Computed values

When Ba3 Lu4 O9 (#146) is calculated with DFT (PBEsol) (remark: without LO-TO splitting), the ω_max(Γ) is 671 cm-1.